[r²SCANh, of the electrons alone, at long wavelengths] Ba2Ti6O11N2 (Cm, #8): double refraction = 0.319, index of refraction (n) = 2.318
[DFT (r2SCAN)] SrMg4Pd (Pmma, #51): magnetic moment = 0.00 μB per atom
[Boltzmann equation in r²SCAN] CuCdAlTe3 (C222_1, #20), temperature: 300: orientationally averaged κ_lat at 300 K from r2SCAN = 4.32 W m⁻¹ K⁻¹, κ_lat along the lowest-conductivity axis (T = 300 K, BTE, r²SCAN) = 3.43 W m⁻¹ K⁻¹, max/min LTC anisotropy at 300 K (DFT-r2SCAN + BTE) = 1.43, mean phonon Γ/ω at 300 K (r2SCAN BTE) = 1.38 %, wave-like tunneling fraction of the lattice thermal conductivity at 300 K from the Boltzmann transport equation with r2SCAN = 2.18 %
[hybrid DFT (HSE06)] AgAlTeS (I2_12_12_1, #24): calculated bandgap = 2.00 eV
[r²SCAN+rVV10] Ag2CuAsS4 (Pc): crystal density = 4.85 g cm⁻³, E_compound − E_competing phases = 21 meV per atom, cohesive energy = 3.41 eV atom⁻¹
[r²SCAN+rVV10, Reuss's bound at 300 K] Tm13In2 (C2/m, #12): r2SCAN Reuss-averaged bulk modulus at 300 K = 48.7 GPa
[hybrid DFT (HSE06)] tungstia (WO3) (P2_1/c, #14): calculated bandgap = 3.21 eV; vs lab value: WO3 (phase not stated): band gap 2.6 eV (direct)
[r²SCANh, of the electrons alone, at long wavelengths] La4Ga6O15 (Ima2): double refraction = 0.037, index of refraction (n) = 1.918
[DFT (r2SCAN)] Mn2GaGe (001) surface (P2_1, #4): specific surface energy = 1.11 J m-2
[DFT (r2SCAN)] PbBiVO5 (001) surface (C2/m, #12): specific surface energy = 0.51 J m-2
[DFT (r2SCAN)] Tm3NiSi3 (C2/m, #12): shear modulus = 74 GPa, Young's modulus of elasticity = 181 GPa
[DFT (r2SCAN)] Mn6RhPt (113) surface (P4/mmm, #123): specific surface energy = 1.83 J m-2
[r²SCAN+rVV10] Cs3Bi7Se12 (Cm): bulk modulus B0 = 32 GPa
[DFT (r2SCAN)] ErBiO3 (01-12) surface (R3c, #161): specific surface energy = 0.78 J m-2
[DFT (r2SCAN)] VMo3 (221) surface (Fm-3m, #225): specific surface energy = 3.30 J m-2
[DFT (r2SCAN)] TaZn2Al (110) surface (P4/mmm, #123): workfunction = 4.27 eV
[DFT (r2SCAN)] Zr2Co2Pb (P4/mbm, #127): crystal density = 9.41 g cm⁻³, E_compound − E_competing phases = 37 meV per atom, cohesive energy = 4.99 eV atom⁻¹, density of states at the Fermi level = 0.27 per eV per atom
[r²SCAN+rVV10] GaTa4Te4Se4 (F-43m, #216): E_f = -0.68 eV atom⁻¹
[r²SCAN+U] Sr3ScCrO6 (R-3c, #167): bulk modulus B0 = 122 GPa
[DFT (r2SCAN)] MgCd3S4 (P-43m): bulk modulus B0 = 60 GPa
[DFT (r2SCAN)] Sc7In3 (Cmmm): shear modulus = 38 GPa, Young's modulus of elasticity = 96 GPa
[DFT (r2SCAN)] CaGeF6 (Fm-3m, #225): crystal density = 2.85 g cm⁻³, E_compound − E_competing phases = 7 meV per atom, cohesive energy = 4.67 eV atom⁻¹
[DFT (r2SCAN)] Zr6P2O (C2/m, #12): bulk modulus B0 = 147 GPa
[hybrid DFT (HSE06)] CuCl2 (P-1): calculated bandgap = 2.40 eV